Simulation summary

Ru2AsP3 (space group Pm) | r2SCAN | static dielectric constant: 30
Rb5SiO4(OH) (space group C2/m) | r2SCAN | static dielectric constant: 8